ωB97M-V//PBE0-D3(BJ) predicts that the gas-phase reaction Y(MeCp)3 + H2O → Y(MeCp)2(OH) + MeCpH (remark: not checked against measurements; the saddle lies below the separated products; the barrier from the reactants' complex may be much higher) has an enthalpy of activation at 298 K (one step, relative to separated reactants) of 10.3 kJ/mol, a Gibbs free energy of activation at 298 K and 1 bar (one step, relative to separated reactants) of 51 kJ/mol, a Gibbs free energy of activation at 500 K and 1 bar (one step, relative to separated reactants) of 80 kJ/mol and a Gibbs free energy of activation at 700 K and 1 bar (one step, relative to separated reactants) of 109 kJ/mol.

r2SCAN-D4//ωB97X-D3(BJ) predicts that the gas-phase dissociative ionization e⁻ + In(O2CH)3 → In(O2CH)2 + O2CH⁺ (rearranged) + 2 e⁻ (remark: not checked against measurements) has a thermochemical threshold at 0 K of 11.64 eV.